* Mn₂Bi₃(0001) (R3̄c), film 8.7 angstroms in thickness: PBEsol surface energy 0.94 J/m²
* Y₃Sc₇(010) (C2/m), film 7.0 angstroms in thickness: LDA (remark: doubtful: it includes the strain energy of another functional's geometry) surface energy 1.19 J/m²
* Ca₅Pd₄Au(110) (P4/mmm), film 9.9 angstroms in thickness: PET-OMAD-S (machine-learned potential) surface energy 0.69 J/m²
* Ag₂Te₃(001) (Immm), film 5.0 angstroms in thickness: HISS (remark: doubtful: it includes the strain energy of another functional's geometry) surface energy 0.34 J/m²
* Zr2Ni2GeSb (I-42d), (110) surface, 6.3 Å film: HISS (remark: doubtful: it includes the strain energy of another functional's geometry) surface energy 1.79 J/m²
* CdZn4S2Te3 (Cm), (010) surface, 4.2 Å film: HSE06 surface energy 0.21 J/m²
* Hf₂Ni₃CuAl₂(112̄0) (P3m1), film 4.1 angstroms in thickness: LDA (remark: doubtful: it includes the strain energy of another functional's geometry) surface energy 2.50 J/m²
* InGaTe (P3m1), (11-20) surface, 10.4 Å film: MACE-MPA-0 (machine-learned potential) surface energy 0.25 J/m²
* FeTi₂Si₂(010) (C2/m), film 7.5 angstroms in thickness: r2SCAN+rVV10 (remark: doubtful: it includes the strain energy of another functional's geometry) surface energy 2.63 J/m²
* LaTiGe(100) (P4/nmm), film 10.3 angstroms in thickness: MACE-MPA-0 (machine-learned potential) surface energy 1.16 J/m²
* HgZn₄S₃Se₂(100) (Imm2), film 7.9 angstroms in thickness: LDA surface energy 0.52 J/m²
* Mg₅NiZn₄(110) (P4/mmm), film 6.7 angstroms in thickness: PBEsol (remark: doubtful: the cells may differ in a second way, such as a distortion that only some of them made, so their differences needn't come from the stated change) surface energy 0.95 J/m²